Calculated properties

According to GGA-PBE, a slab cut parallel to the (11-20) plane of ordered In0.5Al0.5P (about 8 Å thick ({110} on the underlying cubic axes), with As for the outermost P) has an average nearest-neighbor distance of 2.415 Å, a vertical distance between the top and bottom atoms of 7.134 Å and a distance from a substituent to the closest unsubstituted atom of the slab of 2.446 Å. At the GGA-PBE level, the (010) InGa5As6 surface [Cm] (18.6 Å film) shows a surface energy γ of 0.55 J/m². At the GGA-PBEsol level, La replacing Ca in 6R-CaSi2 (1 in 8) shows a mean density of states in a window of roughly ±0.4 eV centred on EF of 0.250 states/eV per atom. At the GGA-PBEsol level, the (100) surface of CoFe [Cmmm] (8.4 Å film) shows a workfunction of 4.23 eV. According to GGA-PBE, Bi replacing S in ordered SrS0.25Se0.75 [R-3m] (1 in 4) has a calculated maximum bandgap in the neighbourhood of the Fermi energy of 1.327 eV and a calculated gap between the highest occupied and lowest unoccupied levels of 0.000 eV. At the vdW-DF-C09 level, a sheet of WMoSe4 [C2/m] (2 layers) shows a conduction-band effective mass of 0.49 mₑ. According to LDA, the (010) Pt2AuAg surface [C2/m] (5.6 Å film) has a workfunction of 5.28 eV. According to PET-MAD-S 1.6 (machine-learned potential), AlGa5P3As3 [Cm] has a ΔHf of -0.50 eV/atom. At the WC level, a neutral Te vacancy in KNaTe [Pnma] (24-atom cell, from the pure elements) shows a formation enthalpy of 3.93 eV. According to r²SCAN, the (100) TaW2Si6 surface [C2/m] (7.9 Å film) has a workfunction of 4.37 eV. According to PET-MAD-S 1.6 (machine-learned potential), ZrTa5C6 [C2/m] has a lowest zone-center optical phonon frequency (negative if imaginary) of 80.76 cm-1. At the GGA-PBE level, Cd2InSbS4Br2 [Cm] shows a mean nearest-neighbour (NN) distance of antimony for a coordination number of 5 of 2.737 Å and a mean nearest-neighbour (NN) distance of indium for a coordination number of 5 of 2.671 Å.